Crystal & Symmetry & Case & Method & Result & observed \\
\hline
tetragonal Ba$_{5}$Sb$_{2}$O$_{2}$ & P4/mmm & - & r²SCAN+rVV10 & F$_{vib}$(50 K) 20 meV atom⁻¹; F$_{vib}$(100 K) 13 meV atom⁻¹; F$_{vib}$(200 K) -17 meV atom⁻¹; F$_{vib}$(298 K) -58 meV atom⁻¹; F$_{vib}$(600 K) -228 meV atom⁻¹; F$_{vib}$(1000 K) -512 meV atom⁻¹ & - \\
trigonal Mn$_{2}$PS$_{6}$ & P$\bar{3}$1m & T = 600 K & r²SCAN+rVV10 & median group velocity v$_{g}$ of the heat carriers in the direction of maximum thermal conductivity 3.2 km s⁻¹; median lifetime of the phonons responsible for heat conduction along the easiest heat-flow direction 6.9 ps & - \\
trigonal NbAgTeO$_{6}$ & P$\bar{3}$1c & - & DFT (r2SCAN) & vibrational frequency with the highest IR intensity 433 1/cm; integrated intensity of the strongest infrared absorption band 2930 km/mol; sum of IR intensities 8141 km/mol; highest LO frequency of the IR-active modes 698 1/cm & - \\
brushite (CaHPO$_{4}$·2H$_{2}$O) & - & - & r²SCAN and r²SCAN+rVV10 & highest LO frequency of the IR-active modes 3637 1/cm & - \\
tetragonal HgTl$_{2}$GeTe$_{4}$ & I$\bar{4}$2m & - & r²SCAN+rVV10 & E$_{f}$ -0.24 eV per atom & - \\
monoclinic copper(II) uranate & P2$_{1}$/c & T = 300 K & DFT (r2SCAN) & phononic part of the thermal conductivity 7.9 W/(m K); lattice contribution to thermal conductivity in the isotopically pure limit 7.9 W/(m K); lattice thermal conductivity at a grain size of 100 nm 5.3 W/(m K); lattice contribution to the thermal diffusivity 3.1 mm²/s; heat capacity at constant volume (C$_{v}$) 2.55 MJ/(m³ K); anharmonic phonon linewidth as a percentage of phonon frequency (weighted by heat capacity) 1.8 & - \\
orthorhombic strontium titanium trioxide & Imma & - & hybrid DFT (HSE06) & electronic contribution to the dielectric constant 5.08; refractive index (RI) 2.25; birefringence magnitude 0.003; reflectance R (hν < E$_{g}$) 0.149; optical polarizability 8.20 Å³ per formula unit & SrTiO3 (Pm-3m): refractive index 2.41 (visible light); SrTiO3 (perovskite, Pm-3m): electronic permittivity 5.2; SrTiO3 (phase not stated): size of the birefringence 0.0024 (single crystal, fully 18O-substituted, approximate low-temperature maximum, under 1.40 kV/cm along [110], rotating analyzer) \\
triclinic NiMg$_{7}$Si$_{4}$O$_{16}$ & P$\bar{1}$ & T = 600 K & r²SCAN+U & force from third-order IFCs as % of that from second-order IFCs at classical thermal displacements 19; 4ph percentage of the scattering rate of heat-carrying modes 8; off-diagonal contribution to lattice thermal conductivity in percent 17 & - \\